Simulation summary

Within r²SCAN+rVV10, the reaction NiCp2 → C10H9Ni* + H* (by C-H scission; NiCp2 = bis(cyclopentadienyl)nickel) at a full inhibitor layer of aniline (bound by aniline → C6H6N* + ½ H2; 1.9 per nm²) on clean Ru(0001) surface (1.57 nm² surface unit cell) (remark: not checked against measurements) is found to have an E(adsorbed products) − E(separated reactants) of -1.41 eV. The reaction [C6H6N]* + Hf(NO3)4 → NO3* + [C6H6N]Hf(NO3)3 at a full inhibitor layer of aniline (bound by aniline + OH* → C6H6N* + H2O; 4.2 per nm²) on amorphous HfO₂ with 6.7 OH/nm² (1.19 nm² surface unit cell) was studied in optB88-vdW//r²SCAN+rVV10 (remark: not checked against measurements; one patch of a glass that a learned potential made), where its E(adsorbed products) − E(separated reactants) equals -0.99 eV and its energy of the separated products relative to the separated reactants equals 0.83 eV. The reaction O-[C3H9Si]* + Cu(dmap)2 → O-Cu(dmap)* + [C3H9Si]dmap (Cu(dmap)2 = bis(1-dimethylamino-2-propoxo)copper) at a full inhibitor layer of (dimethylamino)trimethylsilane (bound by SiMe3(NMe2) + H* → SiC3H9* + C2H7N; 2.8 per nm²), less one molecule per cell, on amorphous SiO2 with 4.1 OH per nm² (1.45 nm² cell, gas at 10 Pa) was studied in transition-state theory on rev-vdW-DF2//r²SCAN+rVV10 (remark: not checked against measurements; an unconfirmed saddle; one patch of a glass that a learned potential made; the slab has a lower form; with estimated vibrations), where its log10[k(250 °C)/s⁻¹] for the adsorbed precursor state reacting equals -9.8. The reaction InMe3 → C3H8In* + H* (by C-H scission, on the surface's metal atoms; InMe3 = trimethylindium) at a full inhibitor layer of butanethiol (bound by BuSH → C4H9S* + ½ H2; 5.6 per nm²), less one molecule per cell, on clean (100) surface of TiN (at a gas pressure of 10 Pa, in a 1.78 nm² simulation cell) was studied in transition-state theory on r²SCAN+rVV10 (remark: not checked against measurements; from a constrained structure, not a true saddle; its electronic state is in doubt; the reference layer relaxed to a lower form; with estimated vibrations), where its log10 of the attempt frequency for reaction from the adsorbed state in s⁻¹ at 250 °C equals 10.6 and its log10[k(250 °C)/s⁻¹] for the adsorbed precursor state reacting equals -12.0.